We ran DFT-PBEsol on diffusion of the pair of substitutional Si and a vacancy on Ta sites along the (11-22) twin boundary in WC-type TaN (remark: not checked against measurements; not relaxed in its magnetic state) and found that its E_seg relative to the same defect in bulk TaN (negative = bound) is -3.21 eV.